DFT results

[PET-OMat-S (machine-learned potential)] CoGe8Pd2Ru (C2): formation energy from the elements = -0.18 eV per atom
[DFT-PBEsol] Au4CaHg2 (I4/mmm): average DOS within approximately ±0.2 eV of the Fermi level = 0.274 states/eV per atom
[GFN1-xTB (tight binding)] ordered Sn0.2Si0.8C (R3m): hole conductivity effective mass (directional harmonic mean) = 1.156 m0, G_Hill = 121.5 GPa, Hill-averaged Young's modulus = 303.2 GPa, C11 = 396.7 GPa, C12 = 128.3 GPa
[DFT-PBEsol] GdCr2Ge2 (I4/mmm): formation energy from the elements = -0.39 eV per atom
[rVV10+SOC] Ga2MnS4 (P-3m1) (remark: not the ground state): total magnetic moment per atom = 0.70 μB/atom
[DFT-r2SCAN] AgCu2PS4 (I-42m): G_Hill = 24.94 GPa, Hill-averaged Young's modulus = 67.64 GPa, C11 = 105.0 GPa, C12 = 71.28 GPa, C13 = 65.83 GPa
[DFT-PBEsol] Co4GeHfZn2 (P4/mmm): bulk modulus = 195 GPa
[rev-vdW-DF2] RuNiCu9Al (P3m1) (remark: doubtful: it includes the strain energy of another functional's geometry): formation energy from the elements = 0.07 eV per atom
[DFT-HSE06] Ba2O6WZn (R-3m): calculated E_g^dir = 4.619 eV
[DFT-PBEsol] Ag2Co2CuNi (C2/m) (remark: without LO-TO splitting): highest Γ-point phonon frequency = 275 1/cm
[DFT-HSE06] CdHg2Te4Zn (R3m): calculated E_g^dir = 0.681 eV
[DFT (LDA)] Pt2Si2Zr (I4/mmm): V/N = 15.5 Å^3/atom
[rev-vdW-DF2] ZrHfSe2Te2 (P2/m), -1.5% uniaxial strain along [100]: V/N = 28.1 Å^3/atom
[DFT-r2SCAN] BrF2I3Li2 (I4mm): density = 3.767 g cm⁻³, mean nearest-neighbour distance = 2.571 Å, lattice parameter along the a axis = 5.368 Å, c lattice constant = 15.68 Å, mean bond length between the Li site and its 4 nearest neighbours = 2.689 Å
[DFT-PBEsol] AgMnTe4Ti (Imma): total magnetic moment per atom = 0.00 μB/atom
[DFT-PBEsol] Al2MgO6Pb (R3) (remark: without LO-TO splitting): highest Γ-point phonon frequency = 679 1/cm